Crystal	Symmetry	Case	measured	Functional	Result
LiSbP₂S₆	R3	-	-	r2SCAN meta-GGA	ε_∞ (r2SCAN) 6.18
RbCuHfS₃	Cmcm	temperature: 900, bands: hse06, carriers: electrons, doping: 19	-	perturbation theory (r²SCAN)	AMSET input high-frequency relative permittivity 6.4
Pb₂AlTaO₆	Fm-3m	-	-	HSE06 hybrid DFT	theoretical lowest direct bandgap 3.76 eV; theoretical E_gap with SO coupling 3.37 eV
Pr₄OsTl	F-43m	-	-	r2SCAN meta-GGA	shear modulus 23 GPa; elastic modulus 61 GPa
PaSn4	I4/m	(101) surface	-	GGA-PBEsol	E_surf 0.8 J/m²
diniobium nitride (Nb₂N)	Pbcn	spin-orbit: if heavy	Nb2N (β, hexagonal close-packed, P63/mmc): resistivity 142 μΩ cm	phonons alone in r²SCAN, at 300 K	ρ_ph(300 K) 35.60 uOhm cm; conduction-electron mean free path at 300 K calculated with r2SCAN plus any correction for spin-orbit interaction 4.1 nm
WBO₄	I4₁/amd	-	-	r2SCAN meta-GGA	shear modulus 125 GPa; elastic modulus 327 GPa
Y₂Au₃Al₅	Ibam	-	-	r2SCAN meta-GGA	shear modulus 46 GPa; elastic modulus 120 GPa
HgVO3	P-1	-	-	DD-r²SCANH with spin-orbit coupling	theoretical band-gap energy 3.5 eV
ScCu₃Ga₂	P6₃/mmc	-	-	r2SCAN meta-GGA	volume per atom 14 Å³/atom
Cu₂HgTiSe₄	P-42m	temperature: 600, bands: hse06, carriers: holes, doping: 19	-	AMSET without the carriers' screening of phonons (r²SCAN's bands fitted to HSE06's, with spin-orbit coupling)	μ_p at 600 K from AMSET 17 cm²/Vs; hole mobility μ_h at 600 K along the second-highest-mobility axis (AMSET) 16 cm²/Vs; POP share of the total hole scattering rate at 600 K (pure crystal) 97 %; hole POP scattering rate at 600 K (undoped crystal) 107.1 per ps; μ_p from AMSET at 600 K and 10¹⁹ holes/cm³ 13 cm²/Vs; AMSET electrical conductivity at 600 K for a hole concentration of 10¹⁹ cm⁻³ 21 S/cm
CsMg₃GeBi	P4/nmm	-	-	HSE06 hybrid DFT	volume per atom 30 Å³/atom
CuAgAsP₃	P2₁/c	temperature: 600, bands: hse06, carriers: holes, doping: 19	-	phonons at Γ and the response to a field (r²SCAN+rVV10)	static dielectric constant used in AMSET 16.4; effective polar phonon frequency in energy units 15 meV
Li3MgNiO2F3	P2/m	-	-	r2SCAN meta-GGA	compression modulus 109 GPa
NiSi2	Fm-3m	-	-	r2SCAN meta-GGA	magnetic moment 0.0 μ_B/atom
Zr₂O₃S	Pcca	-	-	r2SCAN meta-GGA	magnetic moment 0.0 μ_B/atom